Compound	Space group	System	Method	Remark	Result
MgO	-	Y-on-Mg substitution (Y(Mg)), most stable geometry for each charge state	r2SCAN	not checked against measurements	isotropic principal value of the elastic dipole (positive if it expands the crystal) (charge +1, Fermi level at the valence band top) 13.5 eV
Al	-	substitutional Mn impurity (Mn(Al))	r2SCAN	the same calculation in PBEsol missed its lab check	isotropic principal value of the elastic dipole (positive if it expands the crystal) -2.3 eV
CaF2	Fm-3m	missing F atom (v(F)), most stable geometry for each charge state	DD-r2SCAN	the supercell may bias an open shell's anisotropy; not checked against measurements	isotropic principal value of the elastic dipole (positive if it expands the crystal) (charge 0) 0.8 eV
B2 NiAl	Pm-3m	Rh on Ni's site	r2SCAN	not checked against measurements	isotropic principal value of the elastic dipole (positive if it expands the crystal) 4.1 eV
B2 RuAl	-	Zn-on-Al substitution (Zn(Al))	r2SCAN	not checked against measurements	isotropic principal value of the elastic dipole (positive if it expands the crystal) 0.1 eV
rock salt TiC	Fm-3m	Rh-on-Ti substitution (Rh(Ti))	r2SCAN	not checked against measurements	isotropic principal value of the elastic dipole (positive if it expands the crystal) -0.9 eV
Ni	-	substitutional Ti impurity (Ti(Ni))	PBEsol	the same calculation in RPBE missed its lab check	isotropic principal value of the elastic dipole (positive if it expands the crystal) 5.0 eV
GaAs	-	Ti-on-Ga substitution (Ti(Ga)), most stable geometry for each charge state	HSE06	-	isotropic principal value of the elastic dipole (positive if it expands the crystal) (charge -1, Fermi level at the valence band top) 3.6 eV